Computed values

formula; space group; system; theory; remark; result
(100) orthorhombic TaTiN surface; Cmmm; 10.5 Å film; DFT (PBEsol); -; density of states within about 0.2 eV of the Fermi level 0.791 states/eV per atom
(100) orthorhombic Pt2GeSi surface; Pmn2_1; 9.1 Å film; PW91; doubtful; density of states within about 0.2 eV of the Fermi level 0.398 states/eV per atom
(10-10) trigonal Ni2CoO3 surface; P-3m1; 5.0 Å film; DFT (PBEsol); -; "density of states within about 0.2 eV of the Fermi level 1.051 states/eV per atom; spin polarisation near the Fermi level -21.67 %; largest spin moment on one atom 1.146 μB"
(010) orthorhombic W2GeSi3 surface; Amm2; 4.6 Å film; DFT (LDA); -; density of states within about 0.2 eV of the Fermi level 0.836 states/eV per atom